Computed values

1. MgNiF4(100) surface (space group #65), 6.6 Å thick layer: DFT-PBE γ_surf 0.51 J/m^2
2. GaAsP2Se6 (space group R3), sheet, 1 layer: HSE06@PBE calculated band gap 1.55 eV
3. InGaAs2 (space group #160), neutral arsenic antisite on the indium site (site 2 of 2), 32-atom supercell, elemental reference states: DFT-PBE (remark: doubtful) defect formation enthalpy ΔHf 1.41 eV
4. C54 TiSi2 (space group Fddd), Sn substituting for Si, under +2.4% of biaxial strain in the (001) plane, 1 in 24: DFT-PBE lattice parameter along the a axis 4.919 Å, unit-cell parameter b 8.463 Å, c 8.576 Å, mean distance between the dopant and its 10 nearest neighbours 2.810 Å, relative change in mean atomic volume 0.769 %